[DFT (PBEsol)] YFeGe2 (R-3m) (remark: not the ground state): average DOS within approximately ±0.4 eV of the Fermi level = 0.744 states/eV per atom, spin polarisation near the Fermi level = -11.65 %, largest on-site spin moment = 0.553 μB